Simulation summary

formula  symmetry  system  theory  remark  result
Sn$_3$Si$_5$GeC$_3$  Cm, #8  -  PET-OMAD-S (machine-learned potential)  without LO-TO splitting  highest-frequency Γ mode without LO–TO splitting 719 cm⁻¹
Ti$_3$TaAl$_2$N$_2$  P3m1, #156  -  DFT-HSE06  -  mean density of states in a window of roughly ±0.2 eV centred on E$_F$ 0.317 states/eV per atom
BaOs2O6  P-31m  -  DFT-PBEsol  -  formation energy -1.5 eV per atom
Ba$_2$Lu$_2$Ag$_2$SeS$_5$  Cm, #8  -  DFT-r2SCAN  without LO-TO splitting  highest-frequency Γ mode without LO–TO splitting 281 cm⁻¹
Bi$_2$AlO$_4$F  C2/m, #12  -  DFT-r2SCAN  -  effective mass of electrons 0.67 m0
Cu$_2$CdSnSSe$_3$  Cm, #8  -  DFT-PBEsol  without LO-TO splitting  highest-frequency Γ mode without LO–TO splitting 305 cm⁻¹
purple plague (AuAl$_2$)  -  -1.5% biaxial strain parallel to (111)  PET-OMat-S (machine-learned potential)  without LO-TO splitting  highest-frequency Γ mode without LO–TO splitting 251 cm⁻¹
MgV$_2$I$_6$  C2/m, #12  -  r2SCAN+D3(BJ)  -  effective mass of electrons 1.43 m0